Simulation summary

Task: estimate the DFT-r2SCAN result for the (100) surface of SrCu2Sb2 in P4/nmm (9.0 Å film) (remark: doubtful: it includes the strain energy of another functional's geometry).
Answer: E_surf 0.63 J m-2

Task: estimate the AM05 result for the hexagonal TaN(101̄0) surface in P6₃/mmc (5.1 Å slab) (remark: doubtful: it includes the strain energy of another functional's geometry).
Answer: E_surf 2.50 J m-2